Calculated properties

Formula, Case, Theory, Remark, Result
amorphous In-Ga oxide (In:Ga = 3:1), "O atom (bonded to 3 In and 1 Ga; 3.73 Å from the defect) at an O vacancy with one H 3.2 Å away (charge -1; as H on metal; the missing O was bonded to 4 In; the metals nearest to the vacant site are In at 1.8 Å, In at 1.8 Å, In at 2.4 Å, In at 3.8 Å and In at 3.8 Å)", HSE06 on r2SCAN geometries, "such values missed their lab check; a learned potential made the glass; metals trap two of the electrons, and in HSE06 such forms are almost never as stable as charge +1", ¹⁷O C_Q 4.02 MHz
amorphous Ga2O3, "O atom (bonded to 3 Ga at 1.90 to 2.12 Å), defect-free, quenched sample 7", r2SCAN, such values missed their lab check; a learned potential made the glass, ¹⁷O C_Q 5.25 MHz; quadrupole asymmetry parameter η 0.63
amorphous Ga-Zn oxide (Ga:Zn = 2:1), "O atom (bonded to 2 Ga and 1 Zn; 3.00 Å from the defect) at an O vacancy (charge 0; the missing O was bonded to 2 Ga and 2 Zn; nearest metals Zn at 1.6 Å, Zn at 1.6 Å, Ga at 1.9 Å, Ga at 2.5 Å and Ga at 3.5 Å)", r2SCAN, such values missed their lab check; a learned potential made the glass, ¹⁷O C_Q 5.05 MHz; quadrupole asymmetry parameter η 0.08
amorphous In-Ga-Zn oxide (In:Ga:Zn = 3:1:2), "O atom (bonded to 2 In and 2 Zn; 3.45 Å from the defect) at an O vacancy (charge +2; the missing O was bonded to 2 In, 1 Ga and 1 Zn; nearest metals In at 1.9 Å, Ga at 2.0 Å, In at 2.6 Å, In at 2.9 Å and Zn at 3.2 Å)", LAK on r2SCAN geometries, such values missed their lab check; a learned potential made the glass; includes a lasting rearrangement of the glass, ¹⁷O C_Q 2.37 MHz